## Sc3TiIr4 [P4/mmm], (110) surface, 10.9 Å film
PBEsol results
surface energy: 2.1 J m-2

## Pd2Sn [P-62m], (10-10) surface, 6.4 Å film
PBEsol results
N(E) within ~0.2 eV of EF: 0.314 states/eV per atom

## Mg2Ag2In, (100) film, approximately 8 Å thick, indexed in the unit cell of the ordered structure
HISS results
E_vac − EF: 3.8 eV

## chalcopyrite CdGeAs2 [I-42d], Pb substituting for Cd, 1 in 8
PET-MAD-S 1.6 (machine-learned potential) results
energy of substitution: 1.3 eV

## NbIr [Pmma], (001) surface, 4.8 Å film
PBEsol results
surface energy: 2.3 J m-2

## hexagonal magnesium boron nitride, manganese-for-boron substitution, on 1 of 6 sublattice sites
PBEsol+DMFT results
highest long-lived on-site d-electron moment in the paramagnetic (PM) phase: 3.962 μ_B
largest instantaneous d-shell magnetic moment: 4.082 μ_B

## monoclinic In5N2As2Sb [Cm], neutral indium-site vacancy (site 1 of 5), relative to the pure elements, supercell of 30 atoms
r2SCAN results
remark: doubtful: it includes the strain energy of another functional's geometry
ΔEf: 2.8 eV

## monoclinic Hf2Nb2CN3 [P2/m]
PBEsol results
N(E) within ~0.4 eV of EF: 0.366 states/eV per atom